Calculated properties

trigonal Mn₂Au₅O₆ (space group No. 162) | PBE+U | total magnetic moment per atom: 0.00 μB/atom